DFT results

Ba2O6TaV (space group P4/mmm, tetragonal) by DFT (LDA) -> magnetic moment 0.14 μB/atom
ScGaN2 (space group P3m1), at 3 GPa by RPBE -> volume 13.3 Å³/atom
VRuN2 (space group P-6) by DFT (LDA) -> density of states within about 0.4 eV of the Fermi level 0.759 states/eV per atom
Cu9Ni (space group P-6m2, hexagonal), ε_[11-20] = -1%, uniaxial by DFT (PBEsol) -> mean transverse strain 0.292 %
TaVSe5 (space group Pm) by DFT (PBE) -> volume 34.3 Å³/atom
L12 Ni3Pt (space group Pm-3m, cubic) by vdW-DF-C09 (remark: doubtful) -> mean Fermi velocity 2.377 10⁵ m/s
Al5Cu2Rh5Ti2 (space group P4mm, tetragonal) by SevenNet-l3i5 (machine-learned potential) (remark: without LO-TO splitting) -> highest zone-center phonon 366 cm-1
iron(III) bromide (FeBr3) (space group R-3, rhombohedral), +2.4% isotropic strain within the (0001) plane by DFT (LDA) -> volume 25.5 Å³/atom